Calculated properties

PET-MAD-S 1.6 (machine-learned potential) run on trigonal Sn3Mo3C4Ge2 [P3m1] (remark: doubtful: it includes the strain energy of another functional's geometry) finished: energy of formation = 0.59 eV/atom
DFT (PBEsol) run on tetragonal strontium zirconium oxide Sr3Zr2O7 [I4/mmm] (remark: doubtful: it includes the strain energy of another functional's geometry) finished: energy of formation = -3.27 eV/atom
DFT (r2SCAN) run on WMoS2Se2 [Pm] (remark: doubtful: it includes the strain energy of another functional's geometry) finished: energy of formation = -0.79 eV/atom
DFT (r2SCAN) run on Pb2TiTaO6 [P4/mmm] (remark: doubtful: it includes the strain energy of another functional's geometry) finished: energy of formation = -2.48 eV/atom